DFT results

DD-r2SCAN predicts that Te on As's site next to a vacancy of As in zinc-blende GaAs (F-43m) (net spin 0 μB at charge +2 and 1 μB at charge +1) (remark: one charge is never the lowest (negative U)) has a total mass-weighted distortion ΔQ (+2/+1) of 5.77 amu^½ Å and a largest single-atom relaxation between charge states +2 and +1 of 0.61 Å.
DFT (r2SCAN) predicts that an Al_Si-C_i pair in diamond cubic Si (Fd-3m) (N↑ − N↓ equivalent to 1 μB at q = 0 and 0 μB at q = -1, higher-lying local minimum at q = 0) has a total mass-weighted distortion ΔQ (0/-1) of 0.86 amu^½ Å and a largest single-atom relaxation between charge states 0 and -1 of 0.09 Å.